{"formula": "SnGeS4", "sg": "P-42c", "xc": "PBEsol", "B0 [GPa]": 25}
{"formula": "CaPdTe", "sg": "F-43m", "xc": "PET-OMat-S (machine-learned potential)", "B0 [GPa]": 60}
{"formula": "Lu₂Sc₂S₃O₄", "sg": "Amm2, orthorhombic", "xc": "MACE-MPA-0+D3(BJ) (machine-learned potential)", "B0 [GPa]": 106}
{"formula": "PdRh₃Co₆", "sg": "Amm2, orthorhombic", "xc": "PBEsol", "B0 [GPa]": 241}
{"formula": "CoIr₂NiSi₂", "sg": "I-4, tetragonal", "xc": "PET-OMat-S (machine-learned potential)", "B0 [GPa]": 202}
{"formula": "BaSr₂Sc₄O₉", "sg": "R-3m, rhombohedral", "xc": "rigid-ion Morse (force field)", "B0 [GPa]": 131}
{"formula": "CdHgSTe", "sg": "Pm, monoclinic", "xc": "PET-OMat-S (machine-learned potential)", "B0 [GPa]": 41}
{"formula": "TiAl₂Si", "sg": "I4/mmm, tetragonal", "xc": "HSE06", "B0 [GPa]": 127}
{"formula": "Y₃PdIn₂", "sg": "P-3m1, trigonal", "xc": "PET-OMAD-S (machine-learned potential)", "B0 [GPa]": 69}
{"formula": "CdSnAsSb", "sg": "R3m, rhombohedral", "xc": "BLYP", "B0 [GPa]": 33}
{"formula": "IrRh2Al3", "sg": "P4/mmm", "xc": "PET-OMAD-S (machine-learned potential)", "B0 [GPa]": 202}
{"formula": "Ta₅Ru", "sg": "C2/m, monoclinic", "xc": "PBEsol", "B0 [GPa]": 231}
{"formula": "LaCo₄Al₃", "sg": "R-3m, rhombohedral", "xc": "PET-OMat-S (machine-learned potential)", "B0 [GPa]": 104}
{"formula": "ZrMoS4", "sg": "Cm", "xc": "GFN1-xTB (tight binding)", "remark": "doubtful: it relaxed to a cell whose proportions differ from the given one's by over 8%", "B0 [GPa]": 50}
{"formula": "CaNbO₃", "sg": "Imma, orthorhombic", "xc": "PBEsol", "B0 [GPa]": 181}
{"formula": "Ba₂CdBi₂", "sg": "Cmc2₁, orthorhombic", "xc": "r2SCAN", "B0 [GPa]": 28}
{"formula": "MgAgGaSe₂S", "sg": "P1, triclinic", "xc": "PET-OMat-S (machine-learned potential)", "B0 [GPa]": 49}
{"formula": "La₃AsS₂", "sg": "Immm, orthorhombic", "xc": "SevenNet-0 (machine-learned potential)", "B0 [GPa]": 76}
{"formula": "Zr₃CuZn₂", "sg": "P4/mmm, tetragonal", "xc": "MACE-MPA-0 (machine-learned potential)", "B0 [GPa]": 103}
{"formula": "Cd₄HgSe₅", "sg": "I-4, tetragonal", "xc": "Stillinger-Weber (force field)", "B0 [GPa]": 53}
{"formula": "KSnBr₃", "sg": "R3c, rhombohedral", "xc": "vdW-DF-cx", "B0 [GPa]": 19}
{"formula": "K₆Cu₂IBr₃", "sg": "C2, monoclinic", "xc": "PBEsol", "B0 [GPa]": 12}
{"formula": "CaZr₂SeO₈", "sg": "Cmmm, orthorhombic", "xc": "MACE-MPA-0 (machine-learned potential)", "B0 [GPa]": 159}
{"formula": "MgScPdNi", "sg": "F-43m, cubic", "xc": "HSE06", "B0 [GPa]": 105}
{"formula": "AgZnPO₄", "sg": "I-4, tetragonal", "xc": "HSE06", "B0 [GPa]": 74}
{"formula": "Mg₂HgZnTe₂Se₂", "sg": "Pmm2, orthorhombic", "xc": "PET-OMat-S (machine-learned potential)", "B0 [GPa]": 40}
{"formula": "PdAuCuSn₂", "sg": "P3m1, trigonal", "xc": "PET-MAD-S 1.6 (machine-learned potential)", "B0 [GPa]": 95}
{"formula": "Sn₆GeSi₃", "sg": "R3m, rhombohedral", "xc": "r2SCAN", "B0 [GPa]": 54}
{"formula": "CaBeSi₂As₄", "sg": "I-4, tetragonal", "xc": "PET-MAD-S 1.6 (machine-learned potential)", "B0 [GPa]": 59}
{"formula": "Li₂MgI₄", "sg": "C2/m, monoclinic", "xc": "PET-OMat-S (machine-learned potential)", "B0 [GPa]": 13}
{"formula": "Ga₂TaAsO₈", "sg": "Cmmm, orthorhombic", "xc": "SevenNet-l3i5 (machine-learned potential)", "B0 [GPa]": 176}
{"formula": "Ag₂Zn₃", "sg": "P-3m1, trigonal", "xc": "PBEsol", "B0 [GPa]": 90}